Calculated properties

Formula; Symmetry; Case; Theory; Result
MgRhSi2 (010); Cmcm; 8.9 Å film; HSE; calculated bandgap energy 0.0 eV
IrPt3 (311); Pm-3m; 11.7 Å film; r2SCAN+D3(BJ); E_vac − EF 5.5 eV